InBP2(11-20) (space group R3m, rhombohedral), 7.3 Å film by optB86b-vdW -> calculated energy gap 0.63 eV
ordered Ga0.6Al0.4As(100) (space group Imm2, orthorhombic), 8.1 Å film by PBE0@PBE -> E_vac − E_CBM 3.45 eV
AlGaMgO4(11-20) (space group R3m, rhombohedral), 6.3 Å film by DFT-PBEsol -> ⟨dNN⟩ 1.855 Å, film thickness measured between the outermost atomic centers 5.439 Å, minimum interatomic distance 1.783 Å
Zr2TiSiO8 (space group I-4m2, tetragonal), Bi substituting for Ti (BiTi), 1 in 4 by DFT-PBEsol -> net μ_spin per cell 1 μB, maximum local spin moment 0.303 μB